DFT results

crystal; symmetry; case; functional; remark; result; experiment
LiZr3P4; Pm-3m; -; GGA-PBEsol; -; "logarithmic average phonon frequency ω_log 21.7 meV; London penetration depth λ_L in the clean limit 53 nm; ξ_0 (clean limit) 1067 nm; relative width of the superconducting gap distribution on the Fermi surface 116 %; twice the first moment of the Eliashberg function α²F(ω) 309 meV²"; -
Na2BeTe2; Ibam; -; r2SCAN+rVV10; -; formation energy -0.83 eV atom⁻¹; -
ordered Ba0.5Sr0.5Ga2; P6/mmm; -; r²SCAN; -; V/N 27.2 Å3/atom; -
La2CuFeO6; R-3; -; r2SCAN+U; -; "minimum energy spacing between the highest and second-highest valence bands near the band edge 0.05 eV; m_h* along the lightest direction 0.54 m0; hole effective mass in the heaviest direction 0.66 m0; VB1–VB2 splitting at the VBM 0.13 eV"; -
YMgPd2As2; P63/mmc; -; r²SCAN; -; "mass density 7.22 g cm⁻³; decomposition energy (negative if stable) 60 meV atom⁻¹; cohesive energy per atom 4.23 eV atom⁻¹; electronic density of states at the Fermi level N(E_F) 0.23 per eV per atom"; -
KTlTe3; Cc; gap: own, wavelength: 2000, thickness: 500; r2SCAN+rVV10 with independent particles and r2SCAN+rVV10's gap, where absorption reaches 1 per μm; by direct transitions alone, 0.29 eV above the indirect gap; optical absorption edge taken at α = 1 μm⁻¹ 1.47 eV; -
AuGeAs; R3m; -; HSE; -; theoretical smallest direct band-gap energy E_g,dir 1.94 eV; -
wurtzite gallium(III) antimonide; P63mc; -; r2SCAN+rVV10; -; "hole effective mass in the heaviest direction 0.59 m0; VB1–VB2 splitting at the VBM 0.00 eV; smallest vertical gap to the next band up among states near the conduction band edge 0.08 eV; minimum energy spacing between the highest and second-highest valence bands near the band edge 0.00 eV; max(⟨m_e*⟩, ⟨m_h*⟩) 0.40 m0; electron–hole directional contrast 5.9"; GaSb (F-43m): hole mass = 0.4 m_e (approximate)
LiAgHgI4; P222; -; r²SCAN; -; formation energy -0.64 eV atom⁻¹; -
NaTaN2; R-3m; -; r²SCAN; -; mass density 8.03 g cm⁻³; -
Zr2WC2P; R3m; -; r²SCAN; -; V/N 13.6 Å3/atom; -
Rb2WO2F4; Cm; -; at 0 K, r2SCAN; -; "max. clamped EO coefficient r_ij 2.16 pm/V; clamped (n³r)_max 7.9 pm/V; highest ratio of constant-strain n³r to relative permittivity along the field 1.22 pm/V"; -